SevenNet-0 (machine-learned potential) gives a free-standing 2D crystal of Cr2NiFeO8 a mixing enthalpy ΔH_mix with respect to NiCrO4 and FeCrO4 in the same 2D structure of 1.431 meV per atom.